orthorhombic tantalum pentoxide (Ta<sub>2</sub>O<sub>5</sub>) [Pmmn], +2.4% (001) biaxial strain | PBEsol | first-shell Ta bond distance (max.) 2.249 angstrom | lattice strain Δd/d<sub>0</sub> of the (001) planes -0.282 %
trigonal Se [P3221], -0.75% uniaxial strain along [11-20] | rev-vdW-DF2 (remark: doubtful: it relaxed to a cell whose proportions differ from the given one's by over 8%) | directionally averaged hole effective mass (harmonic mean) 0.250 m_e | elastic strain energy 0.128 meV atom⁻¹ | uniaxial stress (+ tensile, − compressive) -0.160 GPa; vs measured: unstrained Se (trigonal, P3121): hole mass = 1.4 m_e (density-of-states)
ZrTe2 [P-3m1] | PBE+D3(BJ) | density of states within about 0.2 eV of the Fermi energy 0.336 states/eV per atom | average band velocity magnitude at E<sub>F</sub> 5.392 10⁵ m/s | orientationally averaged unscreened plasma frequency 3.203 eV | basal-plane Drude plasma energy ħω_p 3.598 eV | c-axis unscreened plasma energy 2.212 eV | orientation-averaged ρλ product 27.87 10⁻¹⁶ Ω m²
orthorhombic Ge<sub>2</sub>Si<sub>2</sub>TiV [F222], uniaxially strained by +1.6% along [100] | PBE | volume 15 A^3/atom